Calculated properties

compound, symmetry, case, method, remark, result
the aqueous cleavage of the Si-Ge bond of SiH2(GeH3)-GeH3 (a cluster model of SiGe) by H3PO4, -, "3 further explicit waters, etchant at 1 mol/L, direct path with no adduct", ωB97M-V/SMD//B3LYP-D4, this method missed its lab check, "G(reactant complex) − G(separated reactants) at 25 °C 30.4 kJ mol⁻¹; Gibbs free energy change from the isolated reactants to the first transition state, where the silicon–oxygen bond forms and the silicon–germanium bond breaks, at 25 °C 114.2 kJ mol⁻¹; Gibbs free energy change from the separated reactants to the bond-cleaved intermediate bearing a new group on the central atom at 25 °C 106.3 kJ mol⁻¹; relative Gibbs energy of the post-reaction complex (25 °C, separated reactants as zero) -32.1 kJ mol⁻¹"
the gas-phase reaction MoO2Br2 + cyclo[OSiH2OSiH2] → MoO2(OSiH2OSiH2Br)Br, -, second reactant: a molecular model of a siloxane ring of two Si; surface modeled: silica, r2SCAN-D4//ωB97X-D3(BJ), not checked against measurements, enthalpy of the singlet transition state relative to the separated reactants at 298 K -0.6 kJ mol⁻¹
aqueous-phase scission of the Si-O linkage by HF with H3O⁺ in the Si(CH3)3-OSiH3 cluster representing a low-κ organosilicate dielectric, -, "explicit solvation by 3 extra waters, 1 molar etchant in preassociated form, direct channel, not via an adduct", ωB97M-V/C-PCM//B3LYP-D4, this method missed its lab check, "overall free-energy barrier ΔG‡ (25 °C, largest climb from the reactants or any earlier minimum) 80.7 kJ mol⁻¹; log10(k_Eyring/s⁻¹) per bond at 25 °C with 1 mol/L pre-associated etchant -1.3"
scandium phosphide (Sc3P), Pnma, -, rev-vdW-DF2, -, "top of the phonon spectrum, neglecting LO/TO splitting 331 cm⁻¹; zero-point energy 0.037 eV/atom; vibrational entropy S_vib(298 K), per mol f.u. 115.0 J/(mol K)"
Al(111) with one Al atom 2.4 Å below the surface replaced by Ag, -, -, rev-vdW-DF2, -, z(Ag) − z(top atoms of clean surface) -2.32 Å; shift of Ag from its lattice site 0.07 Å; shortest d(Ag–Al) 2.85 Å; AIM atomic charge q_Ag -1.03 e; maximum displacement of the host atoms 0.11 Å
Sr3Hg2 intermetallic, P4/mbm, r2SCAN-relaxed structure, HSE06 + Boltzmann transport with a constant relaxation time, "the same calculation in r2SCAN missed its lab check on Hall coefficients for a constant mean free path; a lower, magnetic state may exist; the mean Hall coefficient's sign depends on the scattering that is assumed", "normal Hall coefficient at 295 K (low field along a, negative for n-type conduction) -0.236 ×10⁻¹⁰ m³/C; low-field ordinary RH (295 K, H ∥ c) 0.118 ×10⁻¹⁰ m³/C; orientation-averaged normal Hall coefficient at 295 K (low field, negative for n-type conduction) -0.118 ×10⁻¹⁰ m³/C"
the gas-phase reaction Ti(OEt)4 → TiH(OEt)3 + MeCHO, -, -, transition-state theory on PBE0-D3(BJ), not checked against measurements; the saddle lies below the separated products, log10 k∞ (s⁻¹) at 200 °C -10.7; log10 k∞ (s⁻¹) at 300 °C -6.4; log10 k∞ (s⁻¹) at 400 °C -3.5
pristine anatase TiO2(101), -, "ordered monolayer of the thiol C11H22S (R-SH → RS* + H*, R = undec-10-enyl, H* on a surface anion)", optB88-vdW on rev-vdW-DF2 geometries, "this kind of calculation missed its lab check; at one density or more, protons moved, so the layer isn't quite the equation's product", "coverage Γ of lowest E per molecule (tested at 2.58, 3.45 and 5.17) 2.58 molecules/nm²"
clean c-TaN(100) with a distorted structure, -, "surface Ta atom (bonded to 5 N, and to O of the adsorbate; 0.5 Å below the adsorbate-free surface's top heavy atom; one of 2 alike) beside reacted H2O2 (split into 2 × OH (on Ta)), areal coverage of 0.65 per square nanometer", r2SCAN+rVV10, "the thin slab distorts; the surface is metastable, as it has a lower form; other products may be lower", Ta-N bond length (min) 2.20 Å; longest Ta–N bond length 2.32 Å; d(Ta–O_ads) 1.97 Å
LaMg3 intermetallic, Fm-3m, r2SCAN-relaxed structure, PBEsol + Boltzmann transport with a constant mean free path, not checked against measurements, "three-axis average of the transverse orbital MR at a field-mean free path product of 100 T nm 0.50 %; three-axis average of the transverse orbital MR at a field-mean free path product of 1000 T nm 23 %; orbital Δρ/ρ (B ∥ I, three-axis average, Bℓ = 100 T nm) 0.53 %; orbital Δρ/ρ (B ∥ I, three-axis average, Bℓ = 1000 T nm) 25 %"
alpha-cristobalite SiO2 (101) surface carrying 4.9 × 10¹⁴ single silanols/cm², -, "band of the torsion of OH bonded to Si (mixed with the N-C stretch of CH3 bonded to N; rock of CH3 bonded to C; one mode per cell) at the reacting site after the step O-H* + Hf(NEtMe)4 → O-Hf(NEtMe)3* + HNEtMe, lateral cell size 1.6 nm²", r2SCAN+rVV10, the product may have lower forms, weight of the assigned motion in the band 25 %
decomposition of adsorbed Ni(CH3NC(CH2)NCH3) to an adsorbed Ni atom and adsorbed CH3NC(CH2)NCH3 on the Si-terminated (111) surface of NiSi2, -, -, harmonic transition-state theory on optB88-vdW//rev-vdW-DF2, the same calculation in rev-vdW-DF2 missed its lab check on barriers, "base-10 logarithm of the forward reaction rate constant in s⁻¹ at 200 °C 3.9; base-10 logarithm of the forward reaction rate constant in s⁻¹ at 300 °C 5.4; base-10 logarithm of the forward reaction rate constant in s⁻¹ at 400 °C 6.5; log10 kb (s⁻¹ per site, unit coverages) at 300 °C 2.9"